Simulation summary

At the PBEsol level, Ag2ZnSnS4 (space group I-42m) (+1.5% biaxial strain in the (001) plane) shows an E(ε) − E(0) of 1.708 meV atom⁻¹ and a mean in-plane stress (negative in compression) of 0.811 GPa.
At the SG4 level, cubic BaZrO3 (applied [110]–[001] shear of +1.5%) shows an E(ε) − E(0) of 0.868 meV atom⁻¹ and a shear stress component of 1.274 GPa.
According to r2SCAN, tetragonal zircon BiVO4 (space group I41/amd, No. 141) (-0.8% uniaxial deformation along [100]) has an E(ε) − E(0) of 0.511 meV atom⁻¹ and a uniaxial stress (tension positive) of -1.455 GPa.
At the PBEsol+U level, ordered Cd0.25Zn0.75Se (space group P-4m2, No. 115) ((110)-plane biaxial strain: +1.5%) shows an E(ε) − E(0) of 2.203 meV atom⁻¹ and a mean in-plane stress (negative in compression) of 1.004 GPa.